DFT results

When NaBaFe2F9 (sodium barium iron fluoride) (P2_1/c) is calculated with r2SCAN+U and HSE06, the εs is 12.
We ran r2SCAN+rVV10 on NaTbSe2 (R-3m) (at 600 K) and found that its κ_lat (a axis) is 2.2 W m⁻¹ K⁻¹, its lattice thermal conductivity along the b axis is 2.2 W m⁻¹ K⁻¹ and its lattice thermal conductivity κl in the c direction is 0.83 W m⁻¹ K⁻¹.
When Bi4Si3O12 (I-43d) (at 600 K) is calculated with r2SCAN, the Λ_median of heat-carrying phonons is 28 nm, the median group velocity of heat-carrying phonons is 2.4 km/s and the median τ of heat-carrying phonons is 9.7 ps.
When electrons in the conduction band of ordered Mg0.2Zn0.8O (P3m1) is calculated with r2SCAN + spin-orbit coupling, the S (900 K, doping 1e+18 cm⁻³) is -454 μV K⁻¹, the S (900 K, doping 1e+19 cm⁻³) is -258 μV K⁻¹ and the S (900 K, doping 1e+20 cm⁻³) is -88 μV K⁻¹.
We ran HSE06 + spin-orbit coupling on AgIn2SbTe2 (Cmc21) and found that its conductivity-to-relaxation-time ratio (undoped, c direction, 300 K) is 0.0025 ×10¹⁸ per Ω m s, its conductivity-to-relaxation-time ratio (undoped, c direction, 600 K) is 0.18 ×10¹⁸ per Ω m s and its conductivity-to-relaxation-time ratio (undoped, c direction, 900 K) is 0.92 ×10¹⁸ per Ω m s.
When C11H10Cl2N4OZn (Fdd2) is calculated with r2SCAN, the n (E ∥ a) is 1.698, the refractive index for light polarized along the b axis is 1.633 and the n (E ∥ c) is 1.633.
We ran r2SCAN on Y2Ru2Al intermetallic (Immm) and found that its F_vib including zero-point energy at 50 K is 27 meV atom⁻¹, its F_vib including zero-point energy at 100 K is 22 meV atom⁻¹, its F_vib including zero-point energy at 200 K is 1 meV atom⁻¹, its F_vib including zero-point energy at 298 K is -32 meV atom⁻¹, its F_vib including zero-point energy at 600 K is -176 meV atom⁻¹ and its F_vib including zero-point energy at 1000 K is -427 meV atom⁻¹.
We ran r2SCAN on YMoN3 (yttrium molybdenum nitride) (C2/c) and found that its formation energy from the elements is -1.1 eV per atom.
When Cu1 Ge1 Nd3 S7 (P6_3) is calculated with r2SCAN, the heat capacity per unit mass at constant volume and 298 K is 0.344 kJ/(kg K).
We ran r2SCAN on Mg2AlCr3S8 (magnesium aluminum chromium sulfide) (R-3m) (evaluated at temperature T = 300 K) and found that its frequency at 50% cumulative lattice thermal conductivity is 64 cm^-1 and its frequency at 90% cumulative lattice thermal conductivity is 176 cm^-1.
When Ba2 I2 O1 (Ibam) (evaluated at temperature T = 300 K) is calculated with r2SCAN+rVV10, the median group velocity vg of the heat carriers in the direction of maximum thermal conductivity is 1.4 km/s and the median lifetime of heat-carrying phonons along the direction of highest thermal conductivity is 4.6 ps.
When p-type transport in S3 Sb2 (P-1) is calculated with r2SCAN + spin-orbit coupling, the S (300 K, doping 1e+18 cm⁻³) is 573 μV K⁻¹, the S (300 K, doping 1e+19 cm⁻³) is 375 μV K⁻¹, the S (300 K, doping 1e+20 cm⁻³) is 185 μV K⁻¹ and the S (300 K, doping 1e+21 cm⁻³) is 45 μV K⁻¹.